First-principles data

In5AlP4As2 [Pm, monoclinic], tin incorporated on the aluminum sublattice, 1 in 4 | DFT-PBEsol (remark: doubtful) | ΔE_sub: 1.4 eV
Ba3LiZn2Cd3Ga6 [C2, monoclinic] | PET-OMAD-S (machine-learned potential) | aggregate shear-wave velocity VS: 1.845 km s⁻¹ | θD from the mean sound velocity: 215.1 K